DFT results

## NH2/NH-terminated amorphous Si3N4 (4.3 NH2/nm², 4.3 NH/nm²), bis(ethylcyclopentadienyl)ruthenium adsorbed on a full inhibitor layer of pivalic acid (bound by tBuCOOH + NH2* → C5H9O2* + NH3; 3.4 per nm²), 1.16 nm² supercell
transition-state theory on ωB97M-V//r2SCAN+rVV10 results
remark: not checked against measurements; one patch of a glass that a learned potential made; the slab has a lower form; with estimated vibrations
log10[k_des,mol (s⁻¹)] at 150 °C: 10.8
log10[k_des,mol (s⁻¹)] at 250 °C: 12.3

## amorphous SiO2 with 4.1 OH/nm², methoxo(methyl)bis(methylcyclopentadienyl)hafnium adsorbed on a full inhibitor layer of (dimethylamino)trimethylsilane (bound by SiMe3(NMe2) + H* → SiC3H9* + C2H7N; 2.8 per nm²), 1.45 nm² supercell
transition-state theory on r2SCAN+rVV10 results
remark: not checked against measurements; one patch of a glass that a learned potential made; the slab has a lower form; with estimated vibrations
log10[k_des,mol (s⁻¹)] at 150 °C: 11.7

## bare W(110), tetrakis(tert-butoxo)hafnium adsorbed on a full inhibitor layer of acetylacetone (enol) (bound by Hacac → C5H7O2* + ½ H2; 2.7 per nm²), 1.48 nm² cell
transition-state theory on r2SCAN+rVV10 results
remark: not checked against measurements; with estimated vibrations
log10[k_des,mol (s⁻¹)] at 150 °C: 11.7

## amorphous HfO2 with 6.7 OH per nm², tricarbonyl(trimethylenemethane)ruthenium adsorbed on a full inhibitor layer of aniline (bound by aniline + OH* → C6H6N* + H2O; 4.2 per nm²), 1.19 nm² cell
transition-state theory on ωB97M-V//r2SCAN+rVV10 results
remark: not checked against measurements; one patch of a glass that a learned potential made; with estimated vibrations
log10[k_des,mol (s⁻¹)] at 150 °C: 12.6

## clean TiN(100), tetrakis(dimethylamido)zirconium adsorbed on a full inhibitor layer of aniline (bound by aniline → C6H6N* + ½ H2; 4.5 per nm²), 1.78 nm² supercell
transition-state theory on optB88-vdW//r2SCAN+rVV10 results
remark: not checked against measurements; its electronic state is in doubt; with estimated vibrations
log10[k_des,mol (s⁻¹)] at 150 °C: 10.0
log10[k_des,mol (s⁻¹)] at 250 °C: 11.7
log10[k_des,mol (s⁻¹)] at 350 °C: 12.9

## bare Ru(0001) slab, HfCl4 adsorbed on a full inhibitor layer of CF3COOH (bound by CF3COOH → C2O2F3* + ½ H2; 6.3 per nm²), 1.57 nm² supercell
transition-state theory on optB88-vdW//r2SCAN+rVV10 results
remark: not checked against measurements; with estimated vibrations
log10[k_des,mol (s⁻¹)] at 150 °C: 12.5

## amorphous Al2O3 with 7.2 OH/nm², full inhibitor layer of 1,3-diisopropylimidazol-2-ylidene (bound by IiPr → IiPr*), in-plane cell area 1.11 nm², areal density of 0.9 molecules/nm²
transition-state theory on r2SCAN+rVV10 results
remark: this method missed its lab check on layers' densities and losses; one more molecule would fit; one patch of a glass that a learned potential made; the slab has a lower form
log10[k_des,mol (s⁻¹)] at 150 °C: -3.3
log10[k_des,mol (s⁻¹)] at 250 °C: 1.0
log10[k_des,mol (s⁻¹)] at 350 °C: 3.9
log10[k_des,mol (s⁻¹)] at 450 °C: 5.9